Compound; Symmetry; Case; Method; Result
Ni₈O₇; #164; (0001) surface, slab: large; r2SCAN; adsorption energy of S by r2SCAN -2.56 eV
RbSbOF4; P4/m; -; r2SCAN+rVV10; net moment 0.00 μB/atom
SrPt₅P₃; #63; -; r2SCAN; net moment 0.00 μB/atom
Nb₂FeAl₃; #194; -; r2SCAN; "density 5.91 g/cm³; energy above competing phases -30 meV/atom; cohesive energy 5.13 eV/atom; states at Fermi level 0.34 per eV per atom"